{"formula": "tantalum pentafluoride", "sg": "Cc", "xc": "HSE06", "calculated smallest direct band-gap energy Eg,dir [eV]": 7.92, "calculated fundamental gap including spin–orbit effects [eV]": 7.73, "calculated min. direct gap (incl. SOC) [eV]": 7.76}
{"formula": "Ca2YVO6", "sg": "P21/c", "xc": "r2SCAN", "mean atoms-in-molecules (AIM) basin volume for Ca [Å3]": 11.7, "mean atoms-in-molecules (AIM) basin volume for Y [Å3]": 11.9, "mean atoms-in-molecules (AIM) basin volume for V [Å3]": 6.2, "mean atoms-in-molecules (AIM) basin volume for O [Å3]": 13.5}
{"formula": "C13H18O2", "sg": "P-1", "xc": "r2SCAN+rVV10 shifted to the HSE06 gap", "static refractive index n(0)": 1.65, "high-frequency dielectric constant": 2.71, "refractive index at 589 nm": 1.67, "optical birefringence (λ → ∞)": 0.061, "Δn(589 nm)": 0.069, "Abbe coefficient": 54}
{"formula": "Mg6InGa3", "sg": "P21/m", "xc": "r2SCAN", "In-5s N(EF) per eV per In atom": 0.081, "In-5p N(EF) per eV per In atom": 0.54, "Ga-4s N(EF) per eV per Ga atom": 0.086, "Ga-4p N(EF) per eV per Ga atom": 0.45}